{"compound": "NiPdF₆", "space_group": "R3̄, No. 148", "method": "r2SCAN+U", "net spin moment [μB/atom]": 0.25, "experiment": "saturation moment per atom 0.177 μB (LiSbF6 type, 4.2 K, magnetization vs 1/H)"}
{"compound": "ZrMo₂O₈ (zirconium(IV) molybdate)", "space_group": "C2/m, No. 12", "method": "optB86b-vdW", "net spin moment [μB/atom]": 0.00}
{"compound": "pyrite-type PtBi2", "space_group": "Pa-3", "method": "r²SCAN", "net spin moment [μB/atom]": 0.00}
{"compound": "ZnScGaO₄", "space_group": "P2/m, No. 10", "method": "r²SCAN", "net spin moment [μB/atom]": 0.00}
{"compound": "Ba₅SnI₅", "space_group": "C2/m, No. 12", "method": "r²SCAN", "net spin moment [μB/atom]": 0.00}
{"compound": "cubic AgIn₅S₈", "method": "r2SCAN+rVV10", "net spin moment [μB/atom]": 0.00}
{"compound": "Cd₅TeS₄", "space_group": "I4̄, No. 82", "method": "HSE06+D3", "net spin moment [μB/atom]": 0.00}
{"compound": "Ba₂LuTaO₆ (barium lutetium tantalate)", "space_group": "Fm3̄m, No. 225", "method": "r2SCAN0", "net spin moment [μB/atom]": 0.00}
{"compound": "Pt5Ag7", "space_group": "Pm", "method": "r2SCAN+D4", "net spin moment [μB/atom]": 0.00}
{"compound": "Sr3Ga3TaSi2O14", "space_group": "P321", "method": "r²SCAN", "net spin moment [μB/atom]": 0.00}
{"compound": "NdScGe", "space_group": "I4/mmm, No. 139", "method": "r2SCAN+rVV10", "remark": "4f moments left out", "net spin moment [μB/atom]": 0.33}
{"compound": "Na₂LiBe₂F₇", "space_group": "P4̄2₁m, No. 113", "method": "r²SCAN", "net spin moment [μB/atom]": 0.00}